| Crystal | Space group | Case | Method | Remark | Result |
|---|---|---|---|---|---|
| orthorhombic Bi3Ge2O11Pt | P222 | neutral vacancy on the O sublattice | r2SCAN | - | change of the net moment by a vacancy 0.91 μB |
| Li3YI6 | C2 | - | r2SCAN | - | shear modulus 8 GPa; Young's modulus 20 GPa |
| trigonal Tl4P2O7 (thallium pyrophosphate) | P-3m1 | - | r2SCAN | - | bulk modulus 42 GPa |
| rhombohedral CrMg4O16RhV6 | R-3m | - | r2SCAN | - | shear modulus 66 GPa; Young's modulus 175 GPa |
| orthorhombic CaGa2Ni (010) | Cmcm | spin polarization neglected | r2SCAN | - | surface energy 0.89 J/m2 |
| monoclinic O5Sb2Si | P21 | - | r2SCAN | - | density 4.00 g/cm³; cohesive energy 4.95 eV/atom |
| orthorhombic Be2N3Ta | Cmc21 | - | a fit to the RPA's screening (on r2SCAN's bands) | - | inverse range of the screening 1.45 Å⁻¹ |
| cubic ordered BeSe0.25S0.75 | P-43m | - | r2SCAN+rVV10 | - | bulk modulus 94 GPa |
| Ra4TiO6 | C2/m | - | HSE06 | - | computed least direct gap 3.50 eV |
| W2Be3Si | P63/mmc | - | r2SCAN | - | bulk modulus 240 GPa |
| rhombohedral C3Ga2Ti5 | R-3m | - | r2SCAN | - | shear modulus 129 GPa; Young's modulus 306 GPa |
| tetragonal CoGe2 (cobalt digermanide) | I4/mcm | - | r2SCAN | the magnetic order is undecided | largest atomic moment 0.28 μB; magnetisation 0.00 T; size of the spin polarisation at Fermi level 0.00 %; lead of parallel spins over the best other order -1 meV per magnetic atom |
| (CPSF6)(C2PF6)(C2SF6)14 | P1 | - | HSE06 | - | computed band gap 2.02 eV |
| tetragonal F2Fe2O5Sr3 | I4/mmm | - | r2SCAN+U | - | volume 13.5 Å³/atom |
| triclinic Ba8HK7Nb8S32 | P1 | - | HSEsol | - | volume 28.5 Å³/atom |
| tetragonal BiAsO4 (bismuth arsenate) | I41/amd | - | an optimally tuned hybrid with spin-orbit coupling | - | computed band gap 4.65 eV |
| NaCrGe2O6 | C2/c | - | r2SCAN+U | the magnetic order is undecided | largest atomic moment 2.43 μB; magnetisation 0.31 T; lead of parallel spins over the best other order 0.0 meV per magnetic atom |
| orthorhombic BiO5RbSi | Pna21 | - | r2SCAN | - | volume 15.8 Å³/atom |
| orthorhombic B4N2O3 | Cmcm | - | r2SCAN | - | net magnetic moment 0.00 μB/atom |
| tetragonal AsO5Sb | P4/n | - | r2SCAN+rVV10 | - | density 5.69 g/cm³; energy above competing phases 22 meV/atom; cohesive energy 4.28 eV/atom |
| tetragonal F7K3Si | P4/mbm | - | r2SCAN | - | computed band gap 7.16 eV |
| cubic double perovskite Ba2BiO6Y (100) | - | against: water | r2SCAN+rVV10 | from the mean of two faces 0.6 eV apart; the crystal distorts in a learned potential | semilocal ionisation energy 5.02 eV; semilocal electron affinity 2.12 eV |
| spinel GaO4V2 | Fd-3m | - | r2SCAN | - | formation energy -2.42 eV/atom |
| cubic Mg6NiO8 | Fm-3m | - | r2SCAN+U | - | net magnetic moment 0.00 μB/atom |
| monoclinic Cd8Hg3MoSe4Te8 | Cm | - | r2SCAN+rVV10 | - | formation energy -0.35 eV/atom |
| tetragonal RuO3 (ruthenium trioxide) | P42/m | - | r2SCAN | - | formation energy -0.79 eV/atom |
| monoclinic Mo9O26 | P2/c | - | r2SCAN+U | - | density 4.24 g/cm³; energy above competing phases -1 meV/atom |
| tetragonal Ba26EuGe12O3 | I4/m | - | r2SCAN | - | bulk modulus 26 GPa |
| tetragonal RuTcV6 (213) | I4/mmm | - | r2SCAN | - | surface energy 3.37 J/m2 |
| cubic B3O6Si | Pa-3 | - | r2SCAN | - | formation energy -2.53 eV/atom |
| hexagonal HfCl2 (hafnium dichloride) | P63/mmc | - | r2SCAN+rVV10 | - | formation energy -1.87 eV/atom |
| monoclinic LiMgNaSiTe4 | P21/c | - | HSE06 | - | net magnetic moment 0.00 μB/atom |